SnZrO3 (R-3), neutral Sn vacancy, 40-atom cell, from the pure elements; HSE (remark: doubtful: it includes the strain energy of another functional's geometry); defect formation energy 3.90 eV
Ba4BiP (P4/mmm), neutral Bi-on-Ba antisite defect (Bi_Ba), 24-atom supercell, elemental reference states; HSE (remark: doubtful: it includes the strain energy of another functional's geometry); defect formation energy 0.03 eV
Ca6Al2O (C2/m), neutral Al vacancy, 36-atom cell, from the pure elements; GGA-PBEsol; defect formation energy 1.15 eV
CaCuPtGe2 (I-4m2), neutral missing Ge atom (v_Ge), 25-atom supercell, elemental reference states; PET-OMat-S (machine-learned potential); defect formation energy 1.26 eV
Ti5TaIr2 (P-4m2), neutral Ti-on-Ta antisite defect (Ti_Ta), 32-atom supercell, elemental reference states; r²SCAN+rVV10 (remark: doubtful: it includes the strain energy of another functional's geometry); defect formation energy -0.06 eV
Sc6RuP2 (P31m), neutral interstitial H atom (H_i), 27-atom supercell, elemental reference states; r²SCAN+D3(BJ)-ATM; defect formation energy -0.79 eV
Cu5AsSe6 (C2/m), neutral missing Se atom (v_Se) (site 1 of 2), 36-atom supercell, elemental reference states; PET-OMAD-S (machine-learned potential); defect formation energy 1.06 eV
Zr4CuC2N (R-3m), neutral C-on-N antisite defect (C_N), 32-atom supercell, elemental reference states; optPBE-vdW (remark: doubtful: it includes the strain energy of another functional's geometry); defect formation energy 1.72 eV